Simulation summary

crystal & space group & system & method & remark & result \\
\hline
hexagonal PdPtMg$_4$Ge$_2$(11$\bar{2}$0) surface & P$\bar{6}$m2 & t$_{film}$ = 6.6 Å & DFT (PBEsol) & - & average DOS within approximately ±0.2 eV of the Fermi level 0.444 states/eV per atom \\
Y2PdGa & Fm-3m & (110) surface, 9.9 Å film & r2SCAN+D3(BJ)-ATM & - & average DOS within approximately ±0.2 eV of the Fermi level 0.476 states/eV per atom \\
tetragonal HgNaRb$_2$F$_6$(100) surface & I4/m & t$_{film}$ = 9.2 Å & DFT (r2SCAN) & - & average DOS within approximately ±0.2 eV of the Fermi level 0.893 states/eV per atom \\
orthorhombic AgBa$_2$(010) surface & Pnma & t$_{film}$ = 7.1 Å & DFT (PBEsol) & - & average DOS within approximately ±0.2 eV of the Fermi level 1.164 states/eV per atom \\
tetragonal AuPtTi(110) surface & I4mm & t$_{film}$ = 11.8 Å & TASK & - & average DOS within approximately ±0.2 eV of the Fermi level 0.481 states/eV per atom \\
monoclinic AlTi$_8$Sb$_2$(110) surface & C2/m & t$_{film}$ = 11.8 Å & MS-PBEl & - & average DOS within approximately ±0.2 eV of the Fermi level 1.137 states/eV per atom \\
tetragonal Ir$_2$TaZr(110) surface & P4/mmm & t$_{film}$ = 10.5 Å & hybrid DFT (HSE06) & - & average DOS within approximately ±0.2 eV of the Fermi level 0.742 states/eV per atom \\
tetragonal Bi$_2$CuTi$_4$(101) surface & I4/mcm & t$_{film}$ = 8.7 Å & DFT (PBEsol) & - & average DOS within approximately ±0.2 eV of the Fermi level 1.410 states/eV per atom \\
tetragonal PdTiZr & I4mm & - & optPBE-vdW & - & average DOS within approximately ±0.2 eV of the Fermi level 0.852 states/eV per atom; Fermi velocity averaged over the Fermi surface 3.110 10⁵ m/s \\
Cu3In & P63/mmc & (0001) surface, 4.3 Å film & DFT (PBEsol) & - & average DOS within approximately ±0.2 eV of the Fermi level 0.425 states/eV per atom \\
orthorhombic CoZr$_4$(010) surface & Ibam & t$_{film}$ = 6.3 Å & DFT (PBEsol) & - & average DOS within approximately ±0.2 eV of the Fermi level 1.607 states/eV per atom \\
orthorhombic RuMo$_2$V$_3$(010) surface & Cmmm & t$_{film}$ = 19.2 Å & r2SCAN+D3(BJ)-ATM & - & average DOS within approximately ±0.2 eV of the Fermi level 0.660 states/eV per atom \\
tetragonal NiCo$_3$Mn$_4$(100) surface & I4/mmm & t$_{film}$ = 6.0 Å & DFT (PBEsol) & - & average DOS within approximately ±0.2 eV of the Fermi level 1.211 states/eV per atom; maximum spin magnetic moment on a single atom 3.359 Bohr magnetons \\
Ag$_3$Au$_2$ & - & thin (100)-oriented layer, ~10 Å thick, outermost Ag replaced by Zn & DFT (PBEsol) & - & average DOS within approximately ±0.2 eV of the Fermi level 0.347 states/eV per atom \\
rhombohedral ScHCl & R$\bar{3}$m & freestanding sheet, 2-layer stack & vdW-DF-C09 & - & average DOS within approximately ±0.2 eV of the Fermi level 0.207 states/eV per atom \\
Ba3Al2Ge2 & Immm & - & DFT (PBEsol) & - & average DOS within approximately ±0.2 eV of the Fermi level 0.511 states/eV per atom; shear modulus (VRH average) 21.46 GPa; Young's modulus E in the Hill approximation 53.67 GPa; VRH Poisson's ratio 0.250; polycrystalline longitudinal sound velocity 3.714 km/s; transverse elastic wave velocity in the polycrystal 2.143 km/s \\
Ga3AlN2As2 & Cm & - & hybrid DFT (HSE06) & - & average DOS within approximately ±0.2 eV of the Fermi level 0.083 states/eV per atom \\
tetragonal Ir$_8$Ti & I4/mmm & - & DFT-LDA & - & average DOS within approximately ±0.2 eV of the Fermi level 1.020 states/eV per atom \\
tetragonal Ru$_2$CaC$_2$ & I4/mmm & - & HISS+SOC & - & average DOS within approximately ±0.2 eV of the Fermi level 0.208 states/eV per atom \\
Y$_2$C electride(10$\bar{1}$1) surface & R$\bar{3}$m & t$_{film}$ = 15.2 Å & WC & - & average DOS within approximately ±0.2 eV of the Fermi level 0.971 states/eV per atom \\
Ti3Rh2Pt2 & C2/m & (001) surface, 18.8 Å film & hybrid DFT (HSE06) & - & average DOS within approximately ±0.2 eV of the Fermi level 0.487 states/eV per atom \\
monoclinic Pt$_2$IrMo$_3$(001) surface & P2/m & t$_{film}$ = 13.3 Å & DFT (PBEsol) & - & average DOS within approximately ±0.2 eV of the Fermi level 0.731 states/eV per atom \\
Ca3Ag2Zn & P4/mmm & (110) surface, 5.1 Å film & hybrid DFT (HSE06) & - & average DOS within approximately ±0.2 eV of the Fermi level 0.640 states/eV per atom \\
CoPtNiAl & R3m & (11-20) surface, 8.1 Å film & DFT-LDA & - & average DOS within approximately ±0.2 eV of the Fermi level 1.180 states/eV per atom; spin polarization around the Fermi energy -57.02 %; maximum spin magnetic moment on a single atom 1.430 Bohr magnetons \\
orthorhombic Ag$_5$Au$_6$Ge(001) surface & Immm & t$_{film}$ = 12.2 Å & DFT (PBEsol) & doubtful: the k-mesh, or the interpolation on it, may be too coarse & average DOS within approximately ±0.2 eV of the Fermi level 0.250 states/eV per atom \\
NaCl-type NpAs(001) surface & - & t$_{film}$ = 11.4 Å & DFT-LDA & - & average DOS within approximately ±0.2 eV of the Fermi level 4.310 states/eV per atom; spin polarization around the Fermi energy 92.76 %; maximum spin magnetic moment on a single atom 3.622 Bohr magnetons \\
tetragonal ZnNi$_4$Sc$_5$(110) surface & P4/mmm & t$_{film}$ = 8.9 Å & EV93 & - & average DOS within approximately ±0.2 eV of the Fermi level 0.775 states/eV per atom \\
AlRh$_2$Ta & - & thin (110)-oriented layer, ~10 Å thick, outermost Al replaced by In & hybrid DFT (HSE06) & doubtful & average DOS within approximately ±0.2 eV of the Fermi level 0.552 states/eV per atom \\
Sr$_2$Sb$_2$Te & - & thin (101)-oriented layer, ~12 Å thick, indexed on the ordered crystal's axes, outermost Sb replaced by Nb & DFT-LDA & - & average DOS within approximately ±0.2 eV of the Fermi level 1.292 states/eV per atom \\
Y3PBi2 & P-3m1 & (10-10) surface, 14.6 Å film & N12 & - & average DOS within approximately ±0.2 eV of the Fermi level 0.399 states/eV per atom \\
D022 VAl3 & I4/mmm & - & DFT-LDA & - & average DOS within approximately ±0.2 eV of the Fermi level 0.253 states/eV per atom; Fermi velocity averaged over the Fermi surface 2.050 10⁵ m/s \\
monoclinic AgPdSr$_2$(010) surface & P2$_1$/m & t$_{film}$ = 4.6 Å & r2SCAN+SOC & doubtful & average DOS within approximately ±0.2 eV of the Fermi level 0.625 states/eV per atom \\